Task: estimate the AM05 result for TaNbSnO6 [Cm] (remark: doubtful: it includes the strain energy of another functional's geometry).
Answer: mixing enthalpy with respect to C2/m Ta₂SnO₆ and C2/m Nb₂SnO₆ -1.976 meV per atom